Computed values

We ran r2SCAN on Sn4S3Te in Cmmm (at 2 GPa) and found that its volume is 25.5 A^3/atom.